Calculated properties

Within r2SCAN meta-GGA, orthorhombic CaIrZnAl (#36) is found to have a reflectance trough wavelength of 400 nm and a dip reflectance of 46 %.

vasilite (Pd$_{16}$S$_7$) was studied in r2SCAN meta-GGA, where its reflectance trough wavelength equals 400 nm and its dip reflectance equals 36 %.

monoclinic Ba$_3$Ga$_2$Sn$_7$ (#10) was studied in r2SCAN meta-GGA, where its reflectance trough wavelength equals 450 nm and its dip reflectance equals 56 %.

tetragonal La$_5$PdGa$_4$ (#123) was studied in r2SCAN meta-GGA, where its reflectance trough wavelength equals 580 nm and its dip reflectance equals 58 %.

tetragonal Sc$_4$Ru$_3$Cu (#123) was studied in r2SCAN meta-GGA, where its reflectance trough wavelength equals 440 nm and its dip reflectance equals 40 %.

Within r2SCAN meta-GGA, LaScNi2Sn2 (P-3m1) is found to have a reflectance trough wavelength of 630 nm and a dip reflectance of 41 %.

Sc3Hf5N8 (R-3m) was studied in r2SCAN meta-GGA, where its reflectance trough wavelength equals 430 nm and its dip reflectance equals 1 %.

orthorhombic Ba$_3$Ag$_4$Sn$_4$ (#71) was studied in r2SCAN meta-GGA, where its reflectance trough wavelength equals 500 nm and its dip reflectance equals 38 %.

ScTiRh4Al2 (P4/mmm) was studied in r2SCAN meta-GGA, where its reflectance trough wavelength equals 500 nm and its dip reflectance equals 33 %.

hexagonal BaPdAu (#187) was studied in r2SCAN meta-GGA, where its reflectance trough wavelength equals 580 nm and its dip reflectance equals 36 %.

Within r2SCAN meta-GGA, tetragonal ThPt$_2$Ge$_2$ (#129) is found to have a reflectance trough wavelength of 530 nm and a dip reflectance of 44 %.

orthorhombic Y$_4$NiRh$_3$ (#47) was studied in r2SCAN meta-GGA, where its reflectance trough wavelength equals 490 nm and its dip reflectance equals 36 %.

Within r2SCAN meta-GGA, orthorhombic Ba$_3$Pd$_4$In$_4$ (#71) is found to have a reflectance trough wavelength of 520 nm and a dip reflectance of 42 %.

BaZnGa (P-1) was studied in r2SCAN meta-GGA, where its reflectance trough wavelength equals 520 nm and its dip reflectance equals 44 %.

Within r2SCAN meta-GGA, Ba2ScRhO6 (Fm-3m) is found to have a reflectance trough wavelength of 530 nm and a dip reflectance of 7 %.

Within r2SCAN meta-GGA, orthorhombic NaCuTiSeS$_2$ (#63) is found to have a reflectance trough wavelength of 440 nm and a dip reflectance of 20 %.